First-principles data

lanthanum platinum silicide LaPtSi (#187); r2SCAN; Im ε_inter at ħω = 0.5 eV 6.5; Im ε_inter at ħω = 0.75 eV 38; Im ε_inter at ħω = 1 eV 59; Im ε_inter at ħω = 1.25 eV 21; Im ε_inter at ħω = 1.5 eV 16; Im ε_inter at ħω = 2 eV 14
calcium yttrium hafnium arsenide Ca2YHfAs4 (#10); r2SCAN; nearest-neighbour bond length d(Hf–As) 2.74 Å; nearest-neighbour bond length d(Y–As) 2.86 Å; nearest-neighbour bond length d(Ca–As) 2.93 Å
Tl2AuBr5 (C2/m); r²SCAN + SOC; spin-splitting energy ΔE (VB) 0.00 meV; spin-splitting coefficient αVB 0.00 eV Å; SOC-induced conduction-band spin splitting 0.00 meV; SOC-induced spin-splitting parameter α (conduction band) 0.00 eV Å
PbCl6F2 (P-1); r²SCAN+rVV10 shifted to the HSE06 gap; calculated onset–gap separation (E_onset − E_gap) 0.48 eV; threshold energy for direct absorption of 10 per micrometer 3.11 eV; α at 589 nm (direct transitions only) 0.00 per μm; theoretical maximum power conversion efficiency of a 0.5 μm thick solar cell from direct absorption 11.4 %
indium zirconium fluoride In2ZrF6 (#164); r²SCAN+rVV10; effective mass of electrons in the (001) plane 0.52 m_e; electron mass parallel to the c-axis 1.5 m_e
Ba2Pa(SH)S4 (#36); r²SCAN+rVV10; VBM-referenced center of mass of the occupied H 1s partial DOS -5.45 eV; S 3p orbital occupancy per atom 4.8; VBM-referenced center of mass of the occupied S 3p partial DOS -1.61 eV
C10H8Cl2N2S2Sn (#15); r²SCAN+rVV10; C11 12.0 GPa; C12 7.4 GPa; C13 9.2 GPa; C22 18.1 GPa; C23 11.1 GPa; C33 23.5 GPa
Sc4PdC2 (Cmcm); r2SCAN; net magnetization 0.21 Bohr magnetons per atom
Ca2AuIn (P4/mmm); r2SCAN; EFG Vzz (Ca) -0.13 ×10²¹ V/m²; EFG asymmetry parameter η at the Ca site 0.00; absolute value of eQV_zz/h at the calcium nucleus 0.130 MHz; highest-frequency Ca NQR line 0.028 MHz; EFG Vzz (In) -9.56 ×10²¹ V/m²; EFG asymmetry parameter η at the In site 0.00
titanium cobalt nitride Ti3CoN (#63); r2SCAN; EFG Vzz (Co) 5.71 ×10²¹ V/m²; EFG asymmetry parameter η at the Co site 0.80; absolute value of eQV_zz/h at the cobalt nucleus 58.0 MHz; highest-frequency Co NQR line 11.6 MHz; EFG Vzz (N) -0.38 ×10²¹ V/m²; EFG asymmetry parameter η at the N site 0.61
strontium scandium tungsten oxide Sr2ScWO6 (#2); r²SCAN+U shifted to the HSE06 gap; RI at 589 nm (vibration direction 39° from a) 2.23; index of refraction at 39° to the b-axis for a wavelength of 589 nm 2.35; n at 589 nm along the indicatrix axis 37° from the crystallographic c axis 2.37
V-Al compound VAl13 (#12); r2SCAN; EFG Vzz (V) 0.90 ×10²¹ V/m²; EFG asymmetry parameter η at the V site 0.89; absolute value of eQV_zz/h at the vanadium nucleus 1.13 MHz; highest-frequency V NQR line 0.222 MHz
europium nickel arsenide EuNi2As2 (#139); r2SCAN; net magnetization 0.00 Bohr magnetons per atom
yttrium nickel boride YNi12B6 (#36); r2SCAN; resistivity–mean free path product along the worst axis 44.1 ×10⁻¹⁶ Ω m²
C5H4BrCl2CuN (#15); r²SCAN+rVV10; volume per atom 14.7 Å³ per atom
K2SiS3 (#2); r²SCAN+rVV10; energy above hull (E_hull) 0.0 meV atom⁻¹; cohesive energy of the solid 3.96 eV/atom; volumetric mass density 2.12 g/cc
Ta14WRu (Cmmm); r2SCAN; ⟨q_Bader⟩(Ta) 0.16 e; ⟨q_Bader⟩(W) -0.88 e; ⟨q_Bader⟩(Ru) -1.40 e
CaIrSiO6 (#163); r2SCAN; largest local spin moment inside an integration sphere 1.07 μ_B
Sc2AsSe (#194); r2SCAN; rigidity modulus 59.1 GPa; Young's modulus (Y) 145 GPa; negative ratio of transverse to axial strain 0.23; volumetric mass density 4.91 g/cc; bulk modulus under hydrostatic loading 89.0 GPa; universal elastic anisotropy (AU) 0.13
potassium tin selenide K4Sn3Se8 (#68); r²SCAN + SOC; r2SCAN band gap with spin-orbit coupling 1.84 eV
cesium aluminum fluoride CsAlF4 (#140); r²SCAN shifted to the HSE06 gap; zero-frequency electronic refractive index 1.46; ε∞ 2.12; refractive index at 589 nm 1.46; long-wavelength refractive-index anisotropy 0.005; birefringence (λ = 589 nm) 0.005; Vd 110
Ac-Ni-Ir compound AcNi2Ir3 (#191); HSE06; calculated electronic band gap 0.00 eV
hafnium nickel silicide Hf3Ni4Si4 (#71); r2SCAN; volume per atom 13.8 Å³ per atom
strontium palladium indium silicide SrPdIn2Si (#107); HSE06; calculated electronic band gap 0.00 eV